Task: estimate the rev-vdW-DF2//r²SCAN+rVV10 result for AlN(10-10), with one OH on each top Al and one H on each top N, after replacing 2.2 OH per nm² by F (A = 0.93 nm² per surface cell) (remark: the starting surface has a lower form).
Answer: ΔE_vac vs. the unmodified surface (referenced to the potential deep in the slab) 0.46 eV

Task: estimate the HSE06//r²SCAN+rVV10 result for a rearranged form of bare β-Ga2O3(010), after adsorbing 2.9 HBr per nm² (1.37 nm² cell).
Answer: ΔE_vac vs. the unmodified surface (referenced to the potential deep in the slab) -0.07 eV

Q: What does RPBE//r²SCAN+rVV10 give for the (0001) face of low quartz (SiO2), initially adsorbate-free and closed by Si–O–Si linkages, with HBr adsorbed to an areal density of 2.8 nm⁻² (A = 1.44 nm² per surface cell) (remark: a rebuilt layer, which a real surface needn't reach)?
A: The ΔE_vac vs. the unmodified surface (referenced to the potential deep in the slab) is -0.15 eV.

Q: What does rev-vdW-DF2//r²SCAN+rVV10 give for the surface obtained by adsorbing 0.8 HCl per nm² on bare a-HfO2 (A = 1.20 nm² per surface cell) (remark: one patch of a glass that a learned potential made)?
A: The ΔE_vac vs. the unmodified surface (referenced to the potential deep in the slab) is 0.06 eV.

Task: estimate the r²SCAN+rVV10 result for the HBr/α-Al2O3(0001) adsorption system (10.2 molecules nm⁻², initially clean surface) (A = 1.37 nm² per surface cell) (remark: a rebuilt layer, which a real surface needn't reach).
Answer: ΔE_vac vs. the unmodified surface (referenced to the potential deep in the slab) 2.71 eV

Q: What does HSE06//r²SCAN+rVV10 give for H-terminated Si(100)-(2×1), one H per dimer atom, with 3.4 HF per nm² adsorbed (A = 1.18 nm² per surface cell) (remark: a rebuilt layer, which a real surface needn't reach; r2SCAN+rVV10 missed its lab check on level shifts)?
A: The ΔE_vac vs. the unmodified surface (referenced to the potential deep in the slab) is 0.67 eV.

Task: estimate the RPBE//r²SCAN+rVV10 result for Si0.5Ge0.5(100)-(2×1), with one H on each dimer atom, after replacing 6.5 H per nm² by Cl (A = 1.23 nm² per surface cell) (remark: one random arrangement of the alloy; r2SCAN+rVV10 missed its lab check on level shifts).
Answer: ΔE_vac vs. the unmodified surface (referenced to the potential deep in the slab) 1.27 eV

Task: estimate the r²SCAN+rVV10 result for Br-exchanged β-Si3N4(0001) (initially 6.0 NH2 and 6.0 NH per nm², 2.0 NH2 per nm² replaced by Br) (A = 1.50 nm² per surface cell).
Answer: ΔE_vac vs. the unmodified surface (referenced to the potential deep in the slab) 0.95 eV

Task: estimate the r²SCAN+rVV10 result for monolayer MoS2, after replacing 5.7 S per nm² by O (1.40 nm² cell).
Answer: ΔE_vac vs. the unmodified surface (referenced to the potential deep in the slab) 0.64 eV

Task: estimate the HSE06//r²SCAN+rVV10 result for fluorine-modified amorphous InGaZnO4 (bare starting surface, 3.4 substitutions/nm², each replacing one O with 2 F) (A = 1.16 nm² per surface cell) (remark: a rebuilt layer, which a real surface needn't reach; one patch of a glass that a learned potential made).
Answer: ΔE_vac vs. the unmodified surface (referenced to the potential deep in the slab) 0.87 eV

Q: What does rev-vdW-DF2//r²SCAN+rVV10 give for fluorinated monoclinic ZrO2(001) at 7.5 bridging F per square nanometre, following adsorption of 0.9 HF per square nanometre (A = 1.07 nm² per surface cell)?
A: The ΔE_vac vs. the unmodified surface (referenced to the potential deep in the slab) is 0.04 eV.

Task: estimate the rev-vdW-DF2//r²SCAN+rVV10 result for a rearranged form of fluorinated rutile TiO2(110), with terminal F and bridging F, after replacing 1.7 O per nm² by 2 F each (1.15 nm² cell) (remark: a rebuilt layer, which a real surface needn't reach; sensitive to the slab's thickness).
Answer: ΔE_vac vs. the unmodified surface (referenced to the potential deep in the slab) -0.01 eV